junction between Hg0.6875Cd0.3125S0.8125Se0.1875 and magnesium selenide, pseudomorphic on GaSb(001) | HSE06+SOC | electron barrier from the first layer into the second 2.002 eV | hole barrier from the first layer into the second 0.787 eV | calculated first layer's gap 0.574 eV | calculated second layer's gap 3.363 eV
Zn0.9375Cd0.0625Te/GaSb on GaSb(110) | HSE06+SOC (remark: this method failed a lab check: barrier for electrons) | electron barrier from the first layer into the second -0.542 eV
junction between Al0.3125In0.6875P and Al0.125In0.875P, pseudomorphic on Al0.125In0.875P(001) | HSE06+SOC | electron barrier from the first layer into the second -0.254 eV | hole barrier from the first layer into the second -0.027 eV | calculated first layer's gap 1.948 eV | calculated second layer's gap 1.667 eV
junction between Ga0.1875In0.8125Sb and CdTe0.875S0.125, pseudomorphic on InSb(110) | HSE06+SOC (remark: a layer has next to no gap; this method failed a lab check: barrier for electrons) | electron barrier from the first layer into the second 0.356 eV
SrSnO3/KTaO3 on SrSnO3(001) | a dielectric-dependent hybrid+SOC (remark: this method failed a lab check: barrier for electrons) | electron barrier from the first layer into the second -0.124 eV
junction between Zn0.5Hg0.5S and aluminum arsenide, pseudomorphic on Ge(110) | HSE06+SOC (remark: this method failed a lab check: barrier for electrons) | electron barrier from the first layer into the second 1.034 eV
junction between indium phosphide and Mg0.625Zn0.375Se, pseudomorphic on InP(110) | HSE06+SOC (remark: this method failed a lab check: barrier for electrons) | electron barrier from the first layer into the second 0.512 eV
junction between Ga0.3125Al0.6875As and zinc selenide, pseudomorphic on Ge(110) | HSE06+SOC (remark: this method failed a lab check: barrier for electrons) | electron barrier from the first layer into the second -0.293 eV
junction between gallium antimonide and indium arsenide, pseudomorphic on AlAs0.1875Sb0.8125(001) | HSE06+SOC | electron barrier from the first layer into the second -0.911 eV | hole barrier from the first layer into the second 0.602 eV | calculated first layer's gap 0.616 eV | calculated second layer's gap 0.307 eV; vs experimental value: the interface of GaSb with InAs: conduction band offset 0.92 eV (in size), valence band offset 0.51 eV (GaSb's edge is the higher, (001) face)
junction between GaP0.5As0.5 and GaP0.75As0.25, pseudomorphic on GaP(001) | HSE06+SOC | electron barrier from the first layer into the second -0.006 eV | hole barrier from the first layer into the second 0.177 eV | calculated first layer's gap 1.816 eV | calculated second layer's gap 1.987 eV
YSc0.25In0.75O3/LaAl0.25Sc0.75O3 on SrTiO3(001) | a dielectric-dependent hybrid+SOC (remark: this method failed a lab check: barrier for electrons) | electron barrier from the first layer into the second 0.696 eV
junction between Mg0.625Cd0.375Te and Mg0.6875Zn0.3125Te, pseudomorphic on CdTe(001) | HSE06+SOC | electron barrier from the first layer into the second 0.197 eV | hole barrier from the first layer into the second -0.029 eV | calculated first layer's gap 2.219 eV | calculated second layer's gap 2.386 eV
junction between In0.0625Al0.25Ga0.6875N and In0.125Al0.75Ga0.125N, pseudomorphic on AlN(0001) | HSE06+SOC | electron barrier from the first layer into the second 0.368 eV | calculated first layer's gap 3.553 eV | calculated second layer's gap 4.123 eV
junction between aluminum arsenide and AlP0.1875As0.8125, pseudomorphic on AlP0.6875Sb0.3125(001) | HSE06+SOC | electron barrier from the first layer into the second -0.111 eV | hole barrier from the first layer into the second 0.057 eV | calculated first layer's gap 1.966 eV | calculated second layer's gap 1.912 eV
In0.125Al0.875N/Al0.1875Ga0.8125N on ZnO(0001) | HSE06+SOC | electron barrier from the first layer into the second -0.505 eV | calculated first layer's gap 4.152 eV | calculated second layer's gap 3.342 eV
junction between Ge0.71875Si0.28125 and Ge0.5625Si0.4375, pseudomorphic on Si0.875Sn0.125(001) | HSE06+SOC | electron barrier from the first layer into the second -0.146 eV | hole barrier from the first layer into the second 0.142 eV | calculated first layer's gap 0.930 eV | calculated second layer's gap 0.926 eV